Simulation summary

We ran PBEsol+D3(BJ) on AgAuCdGeTe₄ (I4̄) (remark: doubtful: it includes the strain energy of another functional's geometry) and found that its E_mix (ref. Ag₂CdGeTe₄ and Au₂CdGeTe₄, both I4̄) is -11.29 meV/atom.
When TaVIr₂O₈ (Immm) (+0.5% (001) biaxial strain) is calculated with HSE06, the magnetic moment is 0.0 Bohr magnetons per atom.